Simulation summary

Task: estimate the transition-state theory on optB88-vdW//r2SCAN+rVV10 result for the reaction C6H18NSi2* → CH2* + C5H16NSi2* at a full inhibitor layer of hexamethyldisilazane (bound by SiMe3(NHSiMe3) → Si2C6H18N* + ½ H2; 1.9 per nm²) on clean Ru(0001) surface (1.57 nm² surface unit cell) (remark: r2SCAN+rVV10 missed its lab check on layers' densities and losses; the products may lie far above their lowest places; with estimated vibrations).
Answer: log10 of the rate constant of the reverse reaction in s⁻¹ at 250 °C 8.3

Task: estimate the transition-state theory on rev-vdW-DF2//r2SCAN+rVV10 result for the reaction [C2H5S]* + Ru(tmm)(CO)3 → [C2H5S]Ru(tmm)(CO)2* + CO (Ru(tmm)(CO)3 = tricarbonyl(trimethylenemethane)ruthenium) at a full inhibitor layer of diethyl disulfide (bound by Et2S2 → 2 C2H5S*; 2.8 per nm²), less one molecule per cell, on bare TiN(100) surface (surface cell area 1.78 nm², p = 10 Pa) (remark: not checked against measurements; a higher saddle may lie on the way; from a constrained structure, not a true saddle; other bonds change too; with estimated vibrations).
Answer: log10 of the net rate per site in s⁻¹ at 150 °C, ignoring competing reactions -24.5, log10 of the net rate per site in s⁻¹ at 250 °C, ignoring competing reactions -20.0 and log10 of the net rate per site in s⁻¹ at 350 °C, ignoring competing reactions -16.8

Q: What does transition-state theory on r2SCAN+rVV10 give for bis(ethylbenzene)molybdenum adsorbed on a full inhibitor layer of aniline (bound by aniline → C6H6N* + ½ H2; 2.7 per nm²), less one molecule per cell, on bare W(110) (1.48 nm² cell, gas at 10 Pa) (remark: not checked against measurements; a structure isn't fully relaxed; crowded by its periodic images; with estimated vibrations)?
A: The lg θeq for molecular adsorption at 250 °C, with no reactions considered is -5.2.

Q: What does rev-vdW-DF2//r2SCAN+rVV10 give for H2 adsorbed on amorphous HfO2 with an OH density of 6.7 nm⁻² and an adsorbed O-Ru(dmpd)* left by O-H* + Ru(dmpd)2 with loss of Hdmpd (1.19 nm² surface unit cell) (remark: not checked against measurements; one patch of a glass that a learned potential made; the precursor's own reaction is doubtful)?
A: The adsorption energy for molecular (undissociated) adsorption, negative if favorable is -0.33 eV.